DFT results

| compound | symmetry | case | theory | work function Φ [eV] |
|---|---|---|---|---|
| MgPt2 | P-3m1 | (0001) surface | r2SCAN+rVV10 | 4.88 |